Computed values

MgGeO₂ (P4mm, No. 99) was studied in vdW-DF-cx, where its mean atomic volume equals 15 Å³/atom.